Simulation summary

1. gas-phase dissociative ionization e⁻ + MoO2Cl2(py) → MoO2Cl(py) + Cl⁺ + 2 e⁻, py: pyridine: B2GP-PLYP-D3(BJ)//ωB97X-D3(BJ) (remark: not checked against measurements) thermochemical threshold at 0 K 16.41 eV